We ran r2SCAN+U on Mn(NO3)2 (Pa-3, #205) and found that its largest spin moment within a sphere is 4.33 μB, its mean spin splitting in the top 1 eV of filled states is 0.005 eV, its mean spin splitting in the bottom 1 eV of empty states is 0.011 eV and its best other order less best altermagnet is 0.1 meV per magnetic atom.